DFT results

orthorhombic SmRuGe in #62 | PBEsol, harmonic | PBEsol average force constant of germanium: 146 N/m
tetragonal SI₂ in #102 | r2SCAN, of the electrons alone, at long wavelengths | index of refraction (n): 2.851 | Δn: 0.288
hexagonal SrHgC₄ in #191 | r2SCAN+rVV10 | fraction of incident solar radiation absorbed by a flat surface: 51 % | plasmonic quality factor −ε1/ε2 at 633 nm: 0.00 | reflectance R at λ = 633 nm: 32 % | reflectivity difference ΔR between polarisations at λ = 633 nm: 23 points
tetragonal HoOCl in #129 | hybrid DFT (HSE06) (remark: 4f levels left out) | calculated lowest direct bandgap: 6.54 eV
orthorhombic RbAlF₄ in #46 | hybrid DFT (HSE06) | calculated band gap: 9.4 eV
rhombohedral CdSb₂S₄ in #166 | r2SCAN+rVV10 | low-frequency dielectric constant: 80
trigonal Y₂In₄O₉ in #165 | DFT (r2SCAN) | electron DOS mass: 0.32 mₑ | m*e along the lightest axis: 0.31 mₑ | largest principal value of the conduction-band effective mass tensor: 0.37 mₑ | energy separation to the next conduction band at the CBM: 0.92 eV | hole DOS mass: 22.85 mₑ | hole effective mass in the lightest direction: 7.64 mₑ
trigonal Mo₂H in #162 | DFT (PBEsol) | total magnetic moment per atom: 0.0 μB per atom
Li3Be2I7 in C2 | r2SCAN+rVV10 | atomic volume: 32 Å³/atom
tetragonal Ca₂ZnWN₄ in #82 | DFT (r2SCAN) | mass density: 5.34 g cm⁻³ | decomposition energy ΔEd (compound minus competing phases): 57 meV atom⁻¹ | cohesive energy per atom: 5.03 eV atom⁻¹
rhombohedral Na₆Te₅ in #166 | DFT (r2SCAN) | atomic volume: 33 Å³/atom
orthorhombic BiAuO₂ in #63 | DFT (r2SCAN) | calculated lowest direct bandgap: 1.32 eV
anyuiite (AuPb₂) | linear response in PBEsol | electron-phonon coupling parameter λel-ph: 0.61
NaTmHg4Tl2 in Amm2 | a learned potential, Reuss's bound at 300 K, on a structure that the potential relaxed and DFT didn't | Reuss bulk modulus at room temperature from a machine-learning interatomic potential: 43.4 GPa
CaPt2B in P6222 | DFT (r2SCAN) | r2SCAN resistivity of a square wire of width 8 nm at room temperature: 41.7 μΩ cm
tetragonal La₃AcSb₂ in #115 | DFT (PBEsol) | enthalpy of formation: -0.8 eV atom⁻¹